{"formula": "Cu self-diffusion along the Σ5 (001) twist grain boundary in fcc Cu", "xc": "RPBE", "remark": "the same calculation in r2SCAN missed its lab check", "E_f(V_Cu) [eV]": 0.50, "E^f_SIA (Cu) [eV]": 0.58}